Computed values

Crystal, Case, Method, Remark, Product-state length of the new C-Hf bond [Å]
"HfO2(-111) (monoclinic, chlorinated surface, 9.2 Cl/nm²)", "ligand transfer Cl* + Zn(C2H5)2 → C2H5* + ZnCl(C2H5), which hands C2H5 to a top Hf atom (originally bonded to 4 O and 3 Cl), 1.31 nm² surface cell", r²SCAN+rVV10, a far lower form of the product probably exists; includes the strain of a crowded layer; the product has a lower form, 2.25